According to LAK ΔSCF on r2SCAN geometries, an O atom (bonded to 1 Nb at 1.80 Å and 1 Ti at 1.97 Å with an angle of 122°; bonded to the added Nb; 1.9 Å into the monoclinic HfO2(010) from the electrode's outer plane) at Nb on Hf's site (2.9 Å into the monoclinic HfO2(010) from the electrode's outer plane) in a stack of monoclinic HfO2(010) between TiN(001) electrodes with 3.7 more O per nm² (remark: atoms' shifts narrowly missed their lab check; one small model of the interface; the shift's zero is unsure by a few tenths of an eV) has an O 1s CLS vs. the average BE 3–5.5 Å from the metal in defect-free m-HfO2(010) of -0.40 eV.

According to LAK ΔSCF on r2SCAN geometries, an O atom (neighbours Ga at 1.93 Å (which has 4 O), Ga at 1.96 Å (4 O), Ga at 1.97 Å (4 O), Ga at 2.13 Å (5 O); 2.21 Å from the defect) at an O vacancy (charge +2; the missing O was bonded to 2 Ga and 1 Zn; nearest metals Ga at 1.8 Å, Zn at 2.0 Å, Ga at 2.1 Å, Ga at 3.3 Å and Ga at 3.7 Å) in low-density amorphous InGaZnO4 (5.53 g/cm³) (remark: not checked against measurements; a learned potential made the glass; without the cell's charged background, about 0.2 eV higher per unit of positive charge) has a ΔBE(O 1s) relative to the O mean in the defect-free film of 1.55 eV.

According to HSE06 ΔSCF on r2SCAN geometries, an O atom (of a hydroxyl; neighbours In at 2.13 Å (which has 6 O), In at 2.16 Å (5 O), Ga at 2.28 Å (6 O); H at 0.985 Å; 0.99 Å from the defect) at interstitial H (charge +1; as a hydroxyl; nearest metals In at 2.6 Å, Ga at 2.8 Å, In at 2.8 Å, Ga at 3.0 Å and Ga at 3.0 Å) in In-Ga-O in the amorphous phase (In:Ga at. ratio 1:1) (remark: a learned potential made the glass; without the cell's charged background, about 0.2 eV higher per unit of positive charge) has a ΔBE(O 1s) relative to the O mean in the defect-free film of 1.47 eV.

At the PBEsol ΔSCF on r2SCAN geometries level, a Sn-for-Hf substitution in monoclinic hafnium oxide (charge -2, atom: O with 2 Hf at 1.98 to 2.07 Å and 1 Sn at 2.16 Å, 2.2 Å from the defect) (remark: such values missed their lab check) shows a ΔE_B(O 1s) relative to the same site in the perfect lattice of -0.83 eV and a ΔE_B(O 1s) relative to the perfect-crystal O site average of -1.07 eV.

According to PBEsol ΔSCF on HSE06 geometries, an O atom (bonded to 4 Hf at 2.11 to 2.60 Å; 5.7 Å into the amorphous HfO2 from the interface) in a stack of bilayer of a-HfO2 on top of a-Al2O3 (remark: atoms' shifts narrowly missed their lab check; one small model of the interface) has a ΔE_B(O 1s) referenced to the average line position inside the a-HfO2 layer of 0.05 eV, an initial-state contribution to the O 1s core-level shift relative to the mean line inside the amorphous HfO2 of 0.11 eV and a final-state contribution to the O 1s core-level shift relative to the mean line inside the amorphous HfO2 of -0.06 eV.

At the r2SCAN ΔSCF level, an O atom (neighbours Ga at 2.01 Å (which has 5 O), In at 2.03 Å (4 O), In at 2.27 Å (5 O), In at 2.27 Å (5 O); 2.59 Å from the defect) at an O vacancy (charge 0; the missing O was bonded to 4 In; nearest metals In at 1.7 Å, In at 1.9 Å, In at 2.4 Å, In at 2.7 Å and In at 3.6 Å) in non-crystalline In–Ga–Zn oxide with [In]:[Ga]:[Zn] = 2:1:1 (remark: not checked against measurements; a learned potential made the glass) shows a ΔBE(O 1s) relative to the O mean in the defect-free film of 0.47 eV.

At the HSE06 ΔSCF on r2SCAN+rVV10 geometries level, an O atom (bonded to C, and to Si of the surface) of intact adsorbed acetylacetone (enol) on dried non-crystalline SiO2 with strained, surface-exposed Si and free OH at an areal density of 1.4 nm⁻² (θ = 0.69 nm⁻²) (remark: not checked against measurements; one small patch, and a learned potential made the glass; the surface is metastable, as it has a lower form; at best metastable, as a reacted form is lower) shows a ΔE_B(O 1s) vs. C-bound O in Hacac(g) of 1.61 eV.

At the PBEsol ΔSCF on r2SCAN geometries level, an O atom (bonded to 4 Hf at 2.10 to 2.35 Å; 3.9 Å into the monoclinic HfO2(010) from the electrode's outer plane) in a stack of monoclinic HfO2(010) between W(110) electrodes (remark: atoms' shifts narrowly missed their lab check; one small model of the interface; the shift's zero is unsure by a few tenths of an eV) shows a core-level shift (CLS) of O 1s from its mean binding energy in (010)-oriented monoclinic HfO2 between 3 and 5.5 Å from the metal of 0.26 eV, an O 1s initial-state shift with respect to the average binding energy in monoclinic HfO2(010) at 3–5.5 Å from the metal of 0.38 eV and a screening part of the O 1s CLS vs. the mean line in m-HfO2(010) at 3–5.5 Å from the metal of -0.12 eV.

According to HSE06 ΔSCF, an O atom (bonded to 2 Al at 1.72 to 1.93 Å and 1 In at 2.11 Å; 2.4 Å from the defect's centre; 0.9 Å into the amorphous Al2O3 from the interface) at an O vacancy (charge +2; 0.1 Å into the amorphous In3GaZn2O8 from the interface) in a stack of amorphous Al2O3 on amorphous In3GaZn2O8 (remark: atoms' shifts narrowly missed their lab check; one small model of the interface; includes a wider rearrangement of the stack; atoms move off their sites; includes this model's interface dipole) has an O 1s CLS vs. mean BE inside defect-free a-In3GaZn2O8 of 0.83 eV.

At the HSE06 ΔSCF on r2SCAN geometries level, the O atom (of those within 4 Å) whose 1s level changes most at an O vacancy holding two H (charge 0) in amorphous In-Ga-Zn oxide (In:Ga:Zn = 1:2:1) (remark: not checked against measurements; a learned potential made the glass; some sites include a lasting rearrangement of the glass) shows an O 1s XPS binding-energy shift from the element's mean in the defect-free film (4-site average) of -0.54 eV, a XPS binding-energy shift of O 1s from the oxygen average in the defect-free film (lowest value among 4 sites) of -0.84 eV, an O 1s core-level binding energy shift relative to the O average in the defect-free film (maximum over 4 sites) of -0.04 eV and a site-to-site variation (1σ) in the O 1s core-level shift across 4 sites of 0.37 eV.

At the r2SCAN ΔSCF on HSE06 geometries level, an O atom (bonded to 2 Si at 1.62 Å with an angle of 158°; 5.6 Å into the amorphous SiO2 from the interface) in a stack of SiO2-covered Si(001) strained by 1.5% in biaxial compression (remark: atoms' shifts narrowly missed their lab check; one small model of the interface) shows a ΔE_B(O 1s) referenced to the average line position inside the a-SiO2 layer of 0.02 eV.

At the PBEsol ΔSCF on r2SCAN+rVV10 geometries level, an O atom (bonded to 2 Si of the surface) of adsorbed atomic O on adsorbate-free β-Si3N4(0001) (θ = 0.67 nm⁻²) (remark: not checked against measurements; the surface is metastable, as it has a lower form; a bond of the surface opens) shows an O 1s CLS relative to O coordinated to 2 H in an isolated H2O molecule of -2.60 eV.